{"formula": "hexagonal TaNbN2(11-20) slab", "sg": "P-6m2", "case": "film thickness 5.9 Å", "xc": "PBE", "electron work function [eV]": 3.9}
{"formula": "tetragonal V2MnFe(110) slab", "sg": "P4/mmm", "case": "film thickness 8.0 Å", "xc": "r²SCAN", "remark": "doubtful", "electron work function [eV]": 4.7}